Computed values

| compound | symmetry | case | theory | volume [Å³ per atom] |
|---|---|---|---|---|
| CaYAg$_2$Ga$_4$ | Amm2 | -1.5% uniaxial deformation along [100] | r²SCAN | 19.4 |
| Ba$_2$Ag$_4$InSn$_3$ | P$\bar{4}$m2 | - | r²SCAN+rVV10+SOC | 26.2 |